Q: What does r2SCAN-L give for hexagonal Ag$_{3}$Ti (space group P6$_{3}$/mmc) (-1% (0001) biaxial strain)?
A: The density of states within about 0.2 eV of the Fermi level is 0.850 states/eV per atom, the spin polarisation near the Fermi level is 38.80 % and the largest spin moment on one atom is 1.047 μB.